Simulation summary

thermal ALD growth of tungsten on the W(110) surface from sequential pulses of W((CH₃)₃CN)2(N(CH₃)₂)2 and then H₂O, doses: 10 Pa for 2 s then 100 Pa for 10 s, with 5 s purges
functional: a mean-field microkinetic model on rev-vdW-DF2 (worse than guessing on published processes)
remark: this model missed its lab check; the model has no sink for the precursor's carbon, so any that stays limits growth; saturation is unsure, as dense layers rebuild the surface; no growth of W, with solid C favoured; that may be false, as this functional puts deposition too far uphill
net W deposition per ALD cycle at 100 °C: 0.00 atoms/nm²